We ran HSE06+SOC on a Ga0.875In0.125As/Al0.625Ga0.375As0.625Sb0.375 heterostructure, strained to Ga0.875In0.125As (001) and found that its electron barrier from the first layer into the second is 0.495 eV, its hole barrier from the first layer into the second is -0.149 eV, its calculated first layer's gap is 1.051 eV and its calculated second layer's gap is 1.398 eV.